First-principles data

Calculations on V₆O₁₁F (No. 38) with r²SCAN yield a formation energy from the elements of -2.7 eV/atom.
With r2SCAN+rVV10, we obtain for CsIn₂GaSb₂Te₂ (No. 119) a theoretical density of 5.43 g cm⁻³, an energy above the lowest-energy combination of other phases of 30 meV atom⁻¹ and an atomisation energy per atom of 3.00 eV/atom.
Calculations on Mg₃PN (No. 62) with a search for surface states (r2SCAN) (remark: may differ on a face or cut of like energy) yield a calculated energy range of the band gap covered by surface states of 0.42 eV, a calculated extension of filled surface states into the gap from the valence band edge of 0.00 eV and a calculated extent of unoccupied surface states into the band gap of 0.42 eV.
With r2SCANh, we obtain for TlCd₁₅Be₄S₂₀ (No. 1) a calculated electronic band gap of 1.1 eV.
Calculations on HfZnGa₂ (No. 131) with r²SCAN yield a modulus of rigidity of 72 GPa and an elastic modulus of 179 GPa.
Calculations on Pb4Ho3ScO14 (R-3m) with r²SCAN (remark: 4f levels left out) yield a calculated minimum direct energy gap of 1.42 eV.
Calculations on Ni7Si (P4332) with r2SCAN, from the Fermi surface yield an average unscreened plasma frequency of 3.76 eV.
Calculations on the (010) surface of TlPO4 (Cmcm) with r2SCAN+rVV10 yield an E_surf of 1.0 J/m2.
With r2SCAN+rVV10, we obtain for rock salt cesium fluoride a conduction-band density of states effective mass of 1.36 mₑ, a density of states effective mass of holes mdh of 7.26 mₑ, a smallest splitting between the lowest and next conduction bands near the conduction band minimum of 2.33 eV, a m*e along the lightest axis of 0.59 mₑ, an effective electron mass mn* in the direction of largest mass of 0.59 mₑ and an abs(Ec↑ − Ec↓) of 0.00 eV.
With r2SCAN+rVV10, we obtain for ZnSnP2 (R-3m) an average volume per atom of 22 Å3/atom.
Calculations on K₂Hg (No. 194) with r2SCAN+rVV10 yield an average volume per atom of 50 Å3/atom.
Calculations on Ni5Co3O16 (R-3m) with r²SCAN yield a formation energy from the elements of -0.9 eV/atom.